Simulation summary

With ωB97X-D3(BJ), we obtain for the reactant complex of the gas-phase ligand exchange MoO2I2 + SiH3N(CH3)2 → MoO2(N(CH3)2)I + SiH3I (singlet) a Mo-I internuclear distance for the bond broken in going from reactants to products of 2.68 Å, a Mo-I MBO (bond broken on reaction) of 0.97, a Si-N internuclear distance for the bond broken in going from reactants to products of 1.81 Å, a Si-N MBO (bond broken on reaction) of 0.80, a molybdenum–nitrogen distance for the bond that the reaction forms of 2.32 Å and a Mayer bond order (MBO) of the Mo–N bond created during the reaction of 0.42.